- InGaZnO₄ (P2/m, No. 10), O–H defect pair (Oᵢ–Hᵢ), ordered cations, ground-state configuration in each charge state: DD-r²SCAN (remark: not checked against measurements) relaxation volume (charge +1, Fermi level at the valence band top) 15.0 Å³, relaxation volume (charge +1, Fermi level at the conduction band bottom) 18.7 Å³, slope of the formation energy with tensile biaxial strain in the (001) plane (charge +1, Fermi level at the valence band top) -3 meV/%, slope of the formation energy with tensile strain under uniaxial stress along [100] (charge +1, Fermi level at the valence band top) -43 meV/%
- diamond cubic Si (Fd-3m), Al on Si's site next to interstitial O, in its lowest form at each charge: HSE06 relaxation volume (charge -1, Fermi level at the valence band top) 16.3 Å³, relaxation volume (charge -1, Fermi level at the conduction band bottom) 19.2 Å³, slope of the formation energy with tensile biaxial strain in the (001) plane (charge -1, Fermi level at the valence band top, minimum over orientations) -126 meV/%, slope of the formation energy with tensile biaxial strain in the (001) plane (charge -1, Fermi level at the valence band top, maximum over orientations) -125 meV/%, slope of the formation energy with tensile strain under uniaxial stress along [110] (charge -1, Fermi level at the valence band top, minimum over orientations) -103 meV/%, slope of the formation energy with tensile strain under uniaxial stress along [110] (charge -1, Fermi level at the valence band top, maximum over orientations) -15 meV/%
- alpha-quartz SiO₂, Sc substituting for Si (Sc_Si), minimum-energy configuration at every charge state: HSEsol (remark: not checked against measurements) relaxation volume (charge 0) 22.1 Å³
- MnP-type NiSi (Pnma, No. 62), vacancy–Ge defect pair (v_Si–Ge_Si), in the lowest-lying minimum on its diffusion path: r2SCAN (remark: a rival form or path lies close; not checked against measurements) relaxation volume -1.5 Å³
- beta-Si₃N₄ (P6₃/m, No. 176), Pb substituting for Si (Pb_Si), minimum-energy configuration at every charge state: DD-r²SCAN (remark: not checked against measurements) relaxation volume (charge 0) 14.4 Å³, slope of the formation energy with tensile biaxial strain in the (001) plane (charge 0) -360 meV/%, slope of the formation energy with tensile strain under uniaxial stress along [100] (charge 0, minimum over orientations) -128 meV/%, slope of the formation energy with tensile strain under uniaxial stress along [100] (charge 0, maximum over orientations) -75 meV/%
- Cu (Fm-3m), W on Cu's site next to a vacancy of Cu, in the lowest form on its migration path: r2SCAN (remark: a rival form or path lies close; the same calculation in PBEsol missed its lab check) relaxation volume 1.6 Å³
- alpha-quartz GeO2 (P3121), vacancy of Ge next to a vacancy of O, in its lowest form at each charge: DD-r²SCAN (remark: not checked against measurements) relaxation volume (charge +1, Fermi level at the valence band top) -18.8 Å³, relaxation volume (charge +1, Fermi level at the conduction band bottom) -11.3 Å³
- monoclinic ZrO₂, Au substituting for Zr (Au_Zr), minimum-energy configuration at every charge state: r2SCAN (remark: not checked against measurements) relaxation volume (charge +1, Fermi level at the valence band top) 0.6 Å³, relaxation volume (charge +1, Fermi level at the conduction band bottom) 0.7 Å³, slope of the formation energy with tensile biaxial strain in the (001) plane (charge +1, Fermi level at the valence band top) 96 meV/%, slope of the formation energy with tensile strain under uniaxial stress along [100] (charge +1, Fermi level at the valence band top) 17 meV/%